Simulation summary

crystal	system	functional	remark	isotropic ¹⁷O hyperfine coupling [MHz]	principal ¹⁷O hyperfine value (smallest in size) [MHz]	principal ¹⁷O hyperfine value (middle in size) [MHz]	principal ¹⁷O hyperfine value (largest in size) [MHz]
amorphous InGaZnO4 of low density (5.24 g/cm³)	O atom (neighbours Ga at 1.80 Å (which has 2 O), Ga at 1.86 Å (4 O), Zn at 2.04 Å (4 O); 3.03 Å from the defect) at an O vacancy holding one H (charge 0; as H on metal; the missing O was bonded to 2 Ga and 1 Zn; nearest metals Ga at 2.1 Å, Ga at 2.5 Å, Zn at 2.7 Å, Ga at 3.4 Å and In at 3.4 Å)	LAK on r2SCAN geometries	not checked against measurements; a learned potential made the glass; this form is never the stable one in HSE06	-56.5	-40.3	-41.0	-88.2
Ga-Zn-O in the amorphous phase (Ga:Zn at. ratio 5:1)	O atom (neighbours Ga at 1.79 Å (which has 3 O), Ga at 2.02 Å (5 O), Ga at 2.16 Å (5 O); 3.0 Å from the defect) at an O vacancy (charge +1; the missing O was bonded to 3 Ga; nearest metals Ga at 1.5 Å, Ga at 1.7 Å, Ga at 3.0 Å, Ga at 3.2 Å and Ga at 3.6 Å)	HSE06 on r2SCAN geometries	not checked against measurements; a learned potential made the glass; this form is never the stable one in HSE06	-24.1	-9.4	-10.7	-52.3